| formula | case | theory | remark | result |
|---|---|---|---|---|
| amorphous phase of Si₃N₄ | reaction Si-N + H2 → Si-H + H-N of one molecule with one Si-N bond, at one 1.74 Å bond picked as typical, with the attacked Si bonded to 4 N, and the leaving N to 3 Si at angles of 109° and 130° to the bond | r2SCAN+rVV10 | barely checked against measurements; a learned potential made the glass; probably about 0.2 eV too low, to judge by coupled cluster on molecules; the attacked bond doesn't fully break | transition-state energy (relative to the free gas and the empty glass) 2.18 eV; activation barrier (from the molecule's lowest state beside the bond) 1.50 eV |
| amorphous HfO₂ with 6.7 OH/nm² | reaction O-H* + Ru(tmm)(CO)3 → O-Ru(CO)3(tmm·H)* (Ru(tmm)(CO)3 = tricarbonyl(trimethylenemethane)ruthenium) at a full inhibitor layer of butanethiol (bound by BuSH + OH* → C4H9S* + H2O; 3.3 per nm²), 1.19 nm² cell | HSE06-D3(BJ)//r2SCAN+rVV10 | not checked against measurements; from a constrained structure, not a true saddle; one patch of a glass that a learned potential made; the true top may be higher | transition-state energy (relative to the separated reactants) 1.95 eV; activation barrier (from the adsorbed state) 2.65 eV; shift of the transition-state energy by the inhibitor (inhibited less uninhibited surface, each at its best site) 1.56 eV |
| amorphous SiO₂ with 4.1 OH/nm² | reaction O-H* + RuCpEt(CO)2 → O-RuEt(CO)2* + CpH (RuCpEt(CO)2 = dicarbonyl(cyclopentadienyl)(ethyl)ruthenium) at a full inhibitor layer of (dimethylamino)trimethylsilane (bound by SiMe3(NMe2) + H* → SiC3H9* + C2H7N; 2.8 per nm²), 1.45 nm² cell | optB88-vdW//r2SCAN+rVV10 | not checked against measurements; a higher saddle may lie on the way; an unconfirmed saddle; one patch of a glass that a learned potential made; the slab has a lower form | transition-state energy (relative to the separated reactants) 2.43 eV; activation barrier (from the adsorbed state) 3.26 eV; shift of the transition-state energy by the inhibitor (inhibited less uninhibited surface, each at its best site) 2.30 eV |
| bare molybdenum(110) | reaction Mo(PhEt)2 → C16H19Mo* + H* (by C-H scission; Mo(PhEt)2 = bis(ethylbenzene)molybdenum) at a full inhibitor layer of ethanol (bound by EtOH → C2H5O* + ½ H2; 5.9 per nm²), 1.54 nm² cell | optB88-vdW//r2SCAN+rVV10 | not checked against measurements; an unconfirmed saddle | transition-state energy (relative to the separated reactants) 0.73 eV; activation barrier (from the adsorbed state) 1.38 eV; shift of the transition-state energy by the inhibitor (inhibited less uninhibited surface, each at its best site) 3.59 eV |